Computed values

LDA predicts that an atomically thin sheet of TaGaOCl4 (No. 5) (N = 2 layers) has an ionisation energy of 7.12 eV.

SevenNet-0 (machine-learned potential) gives a BaYNO(010) slab (Pca2<sub>1</sub>) (film thickness 8.4 Å) a specific surface energy of 0.28 J/m^2.